Simulation summary

formula; symmetry; system; method; remark; result
TaMoN; No. 129; -; GAM; -; density of states within about 0.4 eV of the Fermi level 0.279 states/eV per atom
Ga₂PSb; No. 156; (112̄0) slab, slab thickness = 10.2 Å; HSE12+SOC; -; computed smallest direct gap 1.620 eV
VSnS₃Te; No. 156; neutral vanadium vacancy defect, 24-atom simulation cell, with respect to the elemental phases; rVV10; doubtful: the cell, or its vacuum, may be too small for this result; formation energy 2.11 eV
Y2ScZn; P4mm; (110) surface, 9.7 Å film; HSE; -; computed band gap 0.00 eV
NiBi₂; No. 205; (110) slab, slab thickness = 6.9 Å; GGA-PBEsol; -; density of states within about 0.4 eV of the Fermi level 0.527 states/eV per atom
Nb₂CSi; No. 194; substitutional Hf impurity at the Nb site, site fraction 1/16; r²SCAN; -; "lattice constant a 3.229 Å; lattice constant c 12.40 Å; mean distance from the doped site to its 3 nearest neighbours 2.245 Å; change in volume per atom 0.602 %"
LaY₂Lu₃O₉; No. 8; neutral Lu on the Y site (site 1 of 2), 30-atom simulation cell, with respect to the elemental phases; r²SCAN; -; formation energy 0.16 eV
Ti₅GeSb₂; No. 15; substitutional In impurity at the Ge site, site fraction 1/4; r²SCAN; -; density of states within about 0.4 eV of the Fermi level 0.820 states/eV per atom
AgBO2; I-42d; H substituting for O, 1 in 16; N12; doubtful: it includes the strain energy of another functional's geometry; substitution energy 3.73 eV
Ni₂Zr₃Ge₄; No. 12; neutral Ge vacancy defect (3-fold site), 27-atom simulation cell, with respect to the elemental phases; DFT-LDA; doubtful: it includes the strain energy of another functional's geometry; formation energy 3.16 eV
ZrVO₄; No. 13; neutral H at an interstitial site, 24-atom simulation cell, with respect to the elemental phases; HSE; doubtful: it includes the strain energy of another functional's geometry; formation energy 0.14 eV
BaSrSiO₄; No. 11; -; HSE; -; "computed widest gap near the Fermi level 6.317 eV; computed gap between filled and empty levels 6.317 eV"
Ti5Rh4Pd; P4/mmm; Sc substituting for Ti (site 1 of 3), 1 in 20; r²SCAN; -; "lattice constant a 2.951 Å; lattice constant c 17.23 Å; mean distance from the doped site to its 12 nearest neighbours 2.843 Å; change in volume per atom 0.706 %"
YZrSe₃; No. 11; -; v2-sregTM; -; computed band gap 0.00 eV
cinnabar-type HgSe; P3221; Sn substituting for Hg, 1 in 12; r²SCAN; doubtful: it includes the strain energy of another functional's geometry; substitution energy 0.10 eV
CdI2-type SiS₂; -; substitutional Mn impurity at the Si site, site fraction 1/9; SCAN; -; "net spin moment of the cell 3 μB; largest spin moment on one atom 3.058 μB"